Crystal & Case & Theory & Remark & Arrhenius activation energy for desorption of the gaseous product at 250 °C [eV] & log10 of the first-order rate constant for desorption of the gaseous product in s⁻¹ at 250 °C \\
\hline
methylated amorphous SiO$_{2}$ with 2.8 Si-CH$_{3}$/nm² and 1.4 OH/nm² (model of SiOCH) & reaction O-H* + Ru(EtCp)(NC4H4) → O-Ru(EtCp)* + pyrrole (Ru(EtCp)(NC4H4) = (ethylcyclopentadienyl)(pyrrolyl)ruthenium), 1.45 nm² surface unit cell, gas-phase pressure of 10 Pa & transition-state theory on optB88-vdW//r2SCAN+rVV10 & not checked against measurements; one patch of a glass that a learned potential made; the slab may have a lower form & 1.21 & 5.7 \\
amorphous HfO2 with 6.7 OH per nm² & reaction [C2H3O2]* + Ru(tmm)(CO)3 → [C2H3O2]Ru(tmm)(CO)2* + CO (Ru(tmm)(CO)3 = tricarbonyl(trimethylenemethane)ruthenium) at a full inhibitor layer of acetic acid (bound by AcOH + OH* → C2H3O2* + H2O; 6.7 per nm²), less one molecule per cell,, 1.19 nm² cell, gas at 10 Pa & transition-state theory on HSE06-D3(BJ)//r2SCAN+rVV10 & not checked against measurements; one patch of a glass that a learned potential made; with estimated vibrations & 0.17 & 12.2 \\